We ran r2SCAN meta-GGA on cubic Zr3SnH (Pm-3m) and found that its DOS near EF (about ±0.2 eV) is 1.008 states/eV per atom, its polarization-averaged intraband plasma energy is 3.682 eV and its ⟨ρλ⟩ (orientational average) is 11.36 10⁻¹⁶ Ω m².

We ran DFT (PBEsol) on BaMg2P2 (I4/mmm) and found that its Voigt–Reuss–Hill shear modulus is 27.14 GPa, its E_VRH is 68.63 GPa, its elastic stiffness c11 is 115.2 GPa, its elastic stiffness c12 is 14.23 GPa and its elastic stiffness c13 is 27.13 GPa.

When hexagonal Ti3Ir2PtAl3 (P-62m) is calculated with SevenNet-l3i5 (machine-learned potential), the incompressibility is 167 GPa.

When ZrRhPdAu (Pmmm) (-0.8% uniaxial strain along [010]) is calculated with r2SCAN meta-GGA, the unit cell dimension a is 3.841 Å, the length of lattice vector b is 3.987 Å, the unit cell dimension c is 4.242 Å, the D_calc is 12.71 g/cm³, the ⟨dNN⟩ is 2.768 Å and the shortest Zr–X distance (X in the first shell) is 2.768 Å.

When tetragonal RbClF (I4/mmm) is calculated with BLYP, the CBM effective mass is 1.79 m_0.

We ran DFT (PBEsol) on tetragonal Ca2OSe (I-42d) and found that its mean atomic volume is 21.2 Å3/atom.

We ran HSE06 hybrid DFT on trigonal LaTiBiO6 (P312) and found that its calculated minimum direct band gap is 3.540 eV.

When tetragonal Fe5Ni (P4/mmm) is calculated with DFT (PBEsol) (remark: not the ground state), the DOS near EF (about ±0.2 eV) is 0.938 states/eV per atom, the spin polarisation in the vicinity of the Fermi level is 13.90 %, the elastic stiffness c11 is 426.3 GPa, the elastic stiffness c12 is 44.58 GPa, the elastic stiffness c13 is 133.9 GPa and the elastic stiffness c33 is 333.5 GPa.

We ran DFT (PBEsol) on Li2BaSnTe2Se2 (Fmm2) (on the lattice of Li2SrSnTe2Se2) (remark: without LO-TO splitting) and found that its maximum zone-center phonon frequency (no LO-TO splitting) is 330 1/cm.

When monoclinic Tl3In2Cl2Br3 (Cm) is calculated with HSE06 hybrid DFT, the calculated band gap Eg is 2.39 eV.

We ran DFT (PBEsol) on rhombohedral BaPdLi2 (R-3m) and found that its resistivity–mean free path product in the basal plane is 28.45 10⁻¹⁶ Ω m² and its ρλ product along [001] is 19.69 10⁻¹⁶ Ω m².

When cubic NbTa2 (Fd-3m) is calculated with PET-MAD-S 1.6 (machine-learned potential), the longitudinal sound speed in the polycrystalline material is 4.126 km s⁻¹, the S-wave velocity of the polycrystalline material is 2.045 km s⁻¹ and the Debye temperature derived from elastic moduli is 256.7 K.